Formula; System; Method; Remark; log10 of the equilibrium fractional coverage by the intact molecule at 250 °C, ignoring reactions
β-Si3N4(0001) with 6.0 Cl and 6.0 NH per nm²; tricarbonyl(2,3-dimethylbutadiene)ruthenium adsorbed, 1.50 nm² cell, gas at 10 Pa; transition-state theory on ωB97M-V//r2SCAN+rVV10; not checked against measurements; -9.6